Computed values

Within r2SCAN, Ba6RuO8 (space group I4/mmm) is found to have a V/N of 19 Å^3/atom.

Cs2NaGe3As (space group P213, #198) was studied in r2SCAN, where its V/N equals 36 Å^3/atom.

InAl2Sb3 (space group Cmc21, #36) was studied in r2SCAN, where its V/N equals 31 Å^3/atom.

Within r2SCAN, Ti3AlGeSi4 (space group Cmcm, #63) is found to have a V/N of 15 Å^3/atom.

Within r2SCAN, Ru3Al2Si2 (space group I4/mmm, #139) is found to have a V/N of 13 Å^3/atom.

Within HSE06+D3, WSeS (space group P-6m2, #187) is found to have a V/N of 18 Å^3/atom.

Mg3HgO2F4 (space group Ibca, #73) was studied in HSE06, where its V/N equals 12 Å^3/atom.

Os2TiGe (space group Fm-3m, #225) was studied in r2SCAN, where its V/N equals 14 Å^3/atom.